Calculated properties

Formula & Space group & System & Functional & Remark & Result \\
\hline
a-Si2N2O with mixed termination (1.7 NH2 + 3.4 OH + 3.4 NH per nm²) & - & reaction O-H* + HfCl4 → O-HfCl3* + HCl, in-plane cell area 1.18 nm² & rev-vdW-DF2//r2SCAN+rVV10 & r2SCAN+rVV10 missed its lab check on barriers; includes a surface proton's move; its edge-sharing tetrahedra may be unusually reactive; one patch of a glass that a learned potential made; the saddle may be that of another motion; the slab has a lower form & energy barrier with respect to the adsorbed state 0.92 eV \\
clean Ru(0001) & - & reaction Ru(cymene)(chd) → Ru(cymene)* + chd* (Ru(cymene)(chd) = (1,3-cyclohexadiene)(p-cymene)ruthenium) at a full inhibitor layer of acetylacetone (enol) (bound by Hacac → C5H7O2* + ½ H2; 2.5 per nm²), at a gas pressure of 10 Pa, in a 1.57 nm² simulation cell & transition-state theory on rev-vdW-DF2//r2SCAN+rVV10 & not checked against measurements; from a constrained structure, not a true saddle; its electronic state is in doubt; the inhibitors move aside, over an unknown barrier; with estimated vibrations & log10[k(250 °C)/s⁻¹] for the adsorbed precursor state reacting -22.3 \\
Zr4CuP & P4/mcc & r2SCAN structure & r2SCAN + spin-orbit coupling & - & specific Sharvin conductance, (001) plane 0.501 ×10¹⁵ S/m²; specific Sharvin conductance, (100) plane 0.355 ×10¹⁵ S/m²; specific Sharvin conductance, (110) plane 0.366 ×10¹⁵ S/m²; specific Sharvin conductance, (101) plane 0.466 ×10¹⁵ S/m²; specific Sharvin conductance, (111) plane 0.450 ×10¹⁵ S/m² \\
c-CH2CH2CH2CH2CH2CH2CHCH/Ir(111) & - & - & optB88-vdW//rev-vdW-DF2 & the same calculation in rev-vdW-DF2 missed its lab check on binding energies & G_ads (harmonic), 10 Pa, 200 °C -0.30 eV; G_ads (harmonic), 10 Pa, 300 °C -0.02 eV; G_ads (harmonic), 10 Pa, 400 °C 0.26 eV \\
gas-phase ligand exchange InCp + AlH3 → InH + AlH2Cp & - & - & PW6B95-D3(BJ)//ωB97X-D3(BJ) & not checked against measurements & 298 K reaction enthalpy 77.7 kJ/mol \\
isolated neutral B–Sc atom pair & - & lowest electronic state found, relative to the separated-atom limit & scalar-relativistic Hartree-Fock & not checked against measurements & E_int at R = 0.1 Å 7858.9 eV; E_int at R = 0.125 Å 5534.7 eV; E_int at R = 0.15 Å 4102.3 eV; E_int at R = 0.2 Å 2459.0 eV; E_int at R = 0.25 Å 1565.7 eV; E_int at R = 0.3 Å 1039.9 eV \\
pristine TiN (100) facet & - & surface Ti atom (bonded to 5 N, and to I of the adsorbate; 0.1 Å below the adsorbate-free surface's top heavy atom; one of 4 alike) beside intact adsorbed HfI4, 0.86 nm⁻² coverage & r2SCAN+rVV10 & - & minimum bond distance r_min(Ti–N) 2.05 Å; largest bonded Ti–N distance 2.23 Å; length of the Ti-I bond to the adsorbed species 2.98 Å \\
gas-phase reaction Cu4I4 → 4 CuI & - & - & optB88-vdW//PBE0-D3(BJ) & not checked against measurements & enthalpy of dissociation at 298 K 683.9 kJ/mol \\
borophosphosilicate glass with three B and two P to 14 Si (modelled as Si28B6P4O75) & - & reaction P=O + H2O → P(OH)-OH of one molecule with one P=O bond, at one 1.46 Å bond picked for a low product, with the attacked P bonded to 4 O, and the double bond's O to 1 P & PBE0-D3(BJ) on r2SCAN+rVV10 geometries & the same calculation in r2SCAN+rVV10 missed its lab check on reaction energies; the glass is a bond-switching model; other bonds change too & net reaction energy E_rxn (reference: molecule in vacuum and empty glass matrix, negative values favorable) -0.78 eV \\
a single Mo adatom on W(110) with Zr in a quarter of its top layer & - & - & transition-state theory on r2SCAN+rVV10 & not checked against measurements; the added element's arrangement is assumed & single-path hopping rate in the most favourable direction at 25 °C 1.2e-23 s⁻¹; single-path hopping rate in the most favourable direction at 100 °C 1.9e-16 s⁻¹; single-path hopping rate in the most favourable direction at 250 °C 3.3e-08 s⁻¹; single-path hopping rate in the most favourable direction at 400 °C 0.0012 s⁻¹ \\
CH2CH* + O* -> CH2C* + OH* on Pt (111) & - & - & rev-vdW-DF2 & not checked against measurements & reaction energy relative to isolated adsorbed species, without coadsorbate interactions -0.21 eV \\
gaseous CrO2F & - & name: fluorodioxochromium & PBE0-D3(BJ)//ωB97X-D3(BJ) & not checked against measurements; the double hybrid and the other functionals disagree & vertical ionization potential 11.50 eV; adiabatic ionization potential 11.14 eV; EA_v 2.76 eV; adiabatic electron affinity (AEA) 3.22 eV \\
one Ti atom on free-standing monolayer GaSe with one Se vacancy in the upper face & - & where it lands from below & r2SCAN+rVV10 & this method missed its lab check & z coordinate relative to the sheet's mid-plane -3.49 Å \\
amorphous InGaZnO4 of low density (4.75 g/cm³) & - & In atom (bonded to 5 O at 2.07 to 2.24 Å), defect-free, quenched sample 1 & r2SCAN with semicore states & such values missed their lab check, which had only other elements; a learned potential made the glass & nuclear quadrupole interaction constant C_Q(¹¹⁵In) -161 MHz \\
gas-phase DEA reaction SOI2 + e⁻ → SI2 + O⁻ & - & - & PBE0-D3(BJ)//ωB97X-D3(BJ) & not checked against measurements & 0 K thermochemical limit for the reaction 2.54 eV \\
Sr-Ge co-doped wurtzite GaN with 8.33% Sr and 8.33% Ge on the cation sites & - & zero pressure, one Ga40Sr4Ge4N48 SQS & r²SCAN & the same calculation in r2SCAN+rVV10 missed its lab check & high-frequency relative permittivity ε∞ perpendicular to c 5.66; ion-clamped dielectric constant parallel to c 5.82 \\
GaN & P6_3mc, No. 186 & cubic stacking band of 4 layers on (0001), both boundaries taken together & HSE06 on r2SCAN geometries & not checked against measurements & planar fault energy 144 mJ/m² \\
Si(100)-(2×1) surface with every surface dimer terminated by one F per atom & - & etch step (*Si)2(*SiF)Si• + HBr(g) → (*Si)2(*SiF)SiBr + H(g) (the dangling bond taking Br from HBr), 1.18 nm² slab cell & transition-state theory on rev-vdW-DF2//r2SCAN+rVV10 & r2SCAN+rVV10 missed its lab check on barriers; semilocal DFT tends to lower or remove radicals' barriers & log10 of the rate of passing over the activation barrier in s⁻¹ per available site, gas reactant at 1 Torr, 25 °C -1.7; log10 of the rate of passing over the activation barrier in s⁻¹ per available site, gas reactant at 1 Torr, 250 °C 0.7; log10 of the rate of passing over the activation barrier in s⁻¹ per available site, gas reactant at 1 Torr, 600 °C 2.3; log10 k_ads→TS (s⁻¹) at 25 °C, adsorbed state as reactant 3.8; log10 k_ads→TS (s⁻¹) at 250 °C, adsorbed state as reactant 7.9; log10 k_ads→TS (s⁻¹) at 600 °C, adsorbed state as reactant 10.1 \\
H interstitial in amorphous In-Ga-Zn-O (In:Ga:Zn = 5:1:6) & - & 162-atom supercell, sample 7 & DD-PBE0 & a learned potential made the glass; the activation energy is too high, to judge by measurements & percolation threshold energy for long-range hopping above the most stable site, charge state +1 1.23 eV \\
gas-phase dissociative electron attachment e⁻ + SnH3(NHtBu) → SnH3⁻ + NHtBu & - & - & PBE0-D3(BJ)//ωB97X-D3(BJ) & not checked against measurements & 0 K thermochemical limit for the reaction 0.92 eV \\
isolated neutral Te–Cs atom pair & - & interaction energy as a fraction of the bare internuclear repulsion, lowest state identified & scalar-relativistic r2SCAN & not checked against measurements & screening function at r = 0.35 Å 0.0865; screening function at r = 0.4 Å 0.0692; screening function at r = 0.45 Å 0.0558; screening function at r = 0.5 Å 0.0457; screening function at r = 0.6 Å 0.0304; screening function at r = 0.7 Å 0.0214 \\
a single Ru adatom on Cu(111) with W in a quarter of its top layer & - & - & RPBE & the same calculation in r2SCAN+rVV10 missed its lab check on metal adatoms; the adatom is metastable, as it's lower once it enters or rearranges the surface; the added element's arrangement is assumed & Ead, free-atom reference (negative for exothermic adsorption) -5.034 eV \\
wurtzite CoO(0001) with 5.7 bridging OH per nm² (a model of cobalt's native oxide) & - & reaction Ru(tmm)(CO)3 → Ru(tmm)(CO)2* + CO (Ru(tmm)(CO)3 = tricarbonyl(trimethylenemethane)ruthenium) at a full inhibitor layer of acetylacetone (enol) (bound by Hacac + OH* → C5H7O2* + H2O; 2.8 per nm²), less one molecule per cell,, 1.40 nm² cell & optB88-vdW//r2SCAN+rVV10 & not checked against measurements; from a constrained structure, not a true saddle; this method nearly closes the oxide's gap & transition-state energy relative to the separated reactants 0.87 eV; energy barrier with respect to the adsorbed state 1.66 eV; increase in TS energy caused by the inhibitor, relative to the uninhibited surface, each at its best site 0.24 eV \\
non-crystalline In–Ga–Zn oxide with [In]:[Ga]:[Zn] = 3:1:1 & - & In atom (bonded to 5 O; 3.78 Å from the defect) at an O vacancy holding two H (charge +2; as one H on metal and a hydroxyl; the missing O was bonded to 1 In and 3 Zn; nearest metals In at 2.0 Å, Zn at 2.1 Å, Zn at 2.3 Å, Zn at 2.8 Å and Zn at 3.1 Å) & LAK on r2SCAN geometries & such values missed their lab check, which had only other elements; a learned potential made the glass & nuclear quadrupole interaction constant C_Q(¹¹⁵In) 155 MHz \\
unimolecular decomposition of the isolated HfCl3(NH3) cation to HfCl3 + NH3⁺ & - & - & ωB97M-V//ωB97X-D3(BJ) & not checked against measurements & dissociation energy at 0 K 5.29 eV \\
NH2/NH-terminated amorphous Si3N4 (4.3 NH2/nm², 4.3 NH/nm²) & - & reaction N-H* + Ru(EtCp)(dmpd) → N-Ru(EtCp)* + Hdmpd (Ru(EtCp)(dmpd) = (2,4-dimethylpentadienyl)(ethylcyclopentadienyl)ruthenium) at a full inhibitor layer of butanal (bound by butanal → C4H8O*; 0.9 per nm²), at a gas pressure of 10 Pa, in a 1.16 nm² simulation cell & transition-state theory on optB88-vdW//r2SCAN+rVV10 & not checked against measurements; from a constrained structure, not a true saddle; its edge-sharing tetrahedra may be unusually reactive; one patch of a glass that a learned potential made; the slab has a lower form; with estimated vibrations & log10 of the backward rate constant (s⁻¹) at 250 °C 6.1; lg of the reactive collision probability at the surface at 250 °C -7.3 \\
the reaction CCC(C)O* → CCO* + C2* on Mo(110) & - & - & optB88-vdW//rev-vdW-DF2 & the same calculation in rev-vdW-DF2 missed its lab check & energy barrier for the surface reaction from the adsorbed initial state 0.43 eV \\
monoclinic HfO2, space group P21/c, doped with nickel (9.38% of cation sites) and containing 4.69% compensating oxygen vacancies & - & zero pressure, one Hf29Ni3O61 SQS & HSE06 on r2SCAN+rVV10 geometries & not checked against measurements & calculated E_gap (counting any defect levels) 4.3 eV \\
C2H7O7P2⁻ = C2H6O7P2²⁻ + H⁺ in water & - & ligand, in any protonation state: 1-hydroxyethane-1,1-diphosphonate & PBE0-D3(BJ)/SMD//B3LYP-D4 with no outer waters and a literature proton hydration energy & the same calculation in ωB97M-V/SMD missed its lab check; the method's mean absolute error on like measurements is 3.8 log units & pKa value at 25 °C 8.4 \\
gaseous MoCl & - & name: molybdenum monochloride & B2GP-PLYP-D3(BJ)//ωB97X-D3(BJ) & not checked against measurements & vertical ionization potential 8.07 eV; adiabatic ionization potential 8.03 eV; EA_v 0.89 eV \\
(10-10) surface of AlN with one NH2 group bonded to each outermost aluminum and one hydrogen atom to each outermost nitrogen & - & band of the symmetric N-H stretch of weakly hydrogen-bonded NH2 bonded to Al (6 modes per cell), 0.9 nm² per periodic cell & rev-vdW-DF2 & - & harmonic freq. (intensity-weighted avg.) 3329 cm⁻¹ \\
α-quartz SiO2 & - & Ga(Si)–H(i) center, total magnetic moment 0 μB for q = 0 and 1 μB for q = -1 & r²SCAN & it has rearranged away from the named sites; one charge is never the lowest (negative U); this method missed its lab check & (0/-) level relative to the valence band maximum 6.31 eV; (0/-) level's depth below the conduction band minimum 0.30 eV \\